{"compound": "individual Hf atom on the (211) surface of W", "method": "transition-state theory on PBEsol", "remark": "the same calculation in r2SCAN+rVV10 missed its lab check on barriers", "rate per path of hopping in the second easiest direction (25 °C) [s⁻¹]": 7.6e-37, "rate per path of hopping in the second easiest direction (100 °C) [s⁻¹]": 4.5e-27, "rate per path of hopping in the second easiest direction (250 °C) [s⁻¹]": 6.1e-16, "rate per path of hopping in the second easiest direction (400 °C) [s⁻¹]": 9.1e-10}
{"compound": "Ru single adatom on anatase TiO2 (101), no adsorbates", "method": "transition-state theory on rev-vdW-DF2", "remark": "the same calculation in r2SCAN+rVV10 missed its lab check on barriers; the search for paths was incomplete; a saddle lies slightly off the traced path; it lies within the top layers, so is no ordinary adatom; assumes that the spin changes freely along the path; the prefactor is assumed, and may be tenfold off", "rate per path of hopping in the second easiest direction (25 °C) [s⁻¹]": 1.9e-19, "rate per path of hopping in the second easiest direction (100 °C) [s⁻¹]": 5e-13, "rate per path of hopping in the second easiest direction (250 °C) [s⁻¹]": 1.2e-05, "rate per path of hopping in the second easiest direction (400 °C) [s⁻¹]": 0.15}
{"compound": "isolated Pd atom on pristine Pnma-NiSi(010) (b < a, c)", "method": "transition-state theory on r2SCAN+rVV10", "remark": "this method missed its lab check on barriers; a lower route may have been missed; the thin slab distorts; the surface is metastable, as it has a lower form", "rate per path of hopping in the second easiest direction (25 °C) [s⁻¹]": 1.4e-18, "rate per path of hopping in the second easiest direction (100 °C) [s⁻¹]": 1.9e-12, "rate per path of hopping in the second easiest direction (250 °C) [s⁻¹]": 1.9e-05, "rate per path of hopping in the second easiest direction (400 °C) [s⁻¹]": 0.14}
{"compound": "a single Co adatom on Ir(110)", "method": "transition-state theory on RPBE with PBEsol's prefactor", "remark": "the same calculation in r2SCAN+rVV10 missed its lab check on barriers", "rate per path of hopping in the second easiest direction (25 °C) [s⁻¹]": 1.3e-07, "rate per path of hopping in the second easiest direction (100 °C) [s⁻¹]": 0.00095, "rate per path of hopping in the second easiest direction (250 °C) [s⁻¹]": 24, "rate per path of hopping in the second easiest direction (400 °C) [s⁻¹]": 6600}
{"compound": "a single Zn adatom on bare monoclinic HfO2(-111)", "method": "transition-state theory on r2SCAN+rVV10", "remark": "this method missed its lab check on barriers; a lower route may have been missed", "rate per path of hopping in the second easiest direction (25 °C) [s⁻¹]": 6.6e+07, "rate per path of hopping in the second easiest direction (100 °C) [s⁻¹]": 8.7e+08, "rate per path of hopping in the second easiest direction (250 °C) [s⁻¹]": 1.6e+10, "rate per path of hopping in the second easiest direction (400 °C) [s⁻¹]": 8.3e+10}
{"compound": "single adatom of Cu on Al(111) with one quarter of its top-layer sites taken by Co", "method": "transition-state theory on PBEsol", "remark": "not checked against measurements; the adatom is partly embedded, or the surface buckles under it; the clean slab's structure differs between functionals; the added element's arrangement is assumed", "rate per path of hopping in the second easiest direction (25 °C) [s⁻¹]": 9.4e-20, "rate per path of hopping in the second easiest direction (100 °C) [s⁻¹]": 2.1e-13, "rate per path of hopping in the second easiest direction (250 °C) [s⁻¹]": 3.8e-06, "rate per path of hopping in the second easiest direction (400 °C) [s⁻¹]": 0.039}
{"compound": "individual O atom on an uncovered InP(110) substrate", "method": "transition-state theory on r2SCAN+rVV10", "remark": "this method missed its lab check on barriers", "rate per path of hopping in the second easiest direction (25 °C) [s⁻¹]": 3.8e-25, "rate per path of hopping in the second easiest direction (100 °C) [s⁻¹]": 1.1e-17, "rate per path of hopping in the second easiest direction (250 °C) [s⁻¹]": 3.7e-09, "rate per path of hopping in the second easiest direction (400 °C) [s⁻¹]": 0.00020}
{"compound": "individual Au atom on the (100) surface of Mo", "method": "transition-state theory on r2SCAN+rVV10 with PBEsol's prefactor", "remark": "this method missed its lab check on barriers; the slab's magnetism may be an artefact", "rate per path of hopping in the second easiest direction (25 °C) [s⁻¹]": 1800, "rate per path of hopping in the second easiest direction (100 °C) [s⁻¹]": 110000, "rate per path of hopping in the second easiest direction (250 °C) [s⁻¹]": 1.2e+07, "rate per path of hopping in the second easiest direction (400 °C) [s⁻¹]": 1.7e+08}
{"compound": "a single Mg adatom on bare GaAs(110)", "method": "transition-state theory on PBEsol with r2SCAN+rVV10's prefactor", "remark": "the same calculation in r2SCAN+rVV10 missed its lab check on barriers", "rate per path of hopping in the second easiest direction (25 °C) [s⁻¹]": 6.7e-07, "rate per path of hopping in the second easiest direction (100 °C) [s⁻¹]": 0.0042, "rate per path of hopping in the second easiest direction (250 °C) [s⁻¹]": 89, "rate per path of hopping in the second easiest direction (400 °C) [s⁻¹]": 22000}